{"compound": "tetragonal Ca2ScAgO4", "space_group": "P4/mmm, #123", "method": "DFT (r2SCAN)", "electron effective mass [m_e]": 1.05}
{"compound": "NdPdGa6", "space_group": "P4/mmm", "method": "hybrid DFT (HSE06)", "magnetic moment [μB/atom]": 0.45}
{"compound": "rhombohedral ZrTiNi2Ge2", "space_group": "R3m, #160", "method": "HISS", "theoretical band gap [eV]": 0.78}
{"compound": "tetragonal aluminium niobate", "space_group": "I4_1md, #109", "method": "mBJ", "theoretical smallest direct gap [eV]": 3.242}
{"compound": "tetragonal Zn2GaPN4", "space_group": "I-4, #82", "method": "TASK", "theoretical band gap [eV]": 3.55}
{"compound": "monoclinic Co8AgPd", "space_group": "C2/m, #12", "method": "MACE-MPA-0 (machine-learned potential)", "transverse speed of sound in a polycrystal [km/s]": 2.792, "elastic Debye temperature [K]": 403.2}
{"compound": "ScTiPtGa", "space_group": "P4mm", "method": "LAK", "formation energy [eV/atom]": -0.78}
{"compound": "rhombohedral Ca2PtGaO6", "space_group": "R-3, #148", "system": "external pressure of 16 GPa", "method": "MACE-MPA-0 (machine-learned potential)", "volume [Å³/atom]": 10.8}
{"compound": "orthorhombic CoBiTe", "space_group": "Pmn2_1, #31", "method": "PET-OMat-S (machine-learned potential)", "remark": "without LO-TO splitting", "highest zone-center phonon [cm-1]": 223}
{"compound": "CaCu2In", "space_group": "Fm-3m", "method": "PET-OMAD-S (machine-learned potential)", "volume [Å³/atom]": 17.8}
{"compound": "tetragonal Nb2Pd", "space_group": "P4/nmm, #129", "system": "external pressure of 2 GPa", "method": "hybrid DFT (HSE06)", "remark": "without LO-TO splitting", "highest zone-center phonon [cm-1]": 257}
{"compound": "cubic Mn3CrRu4", "space_group": "Im-3m, #229", "method": "AM05", "theoretical band gap [eV]": 0.00}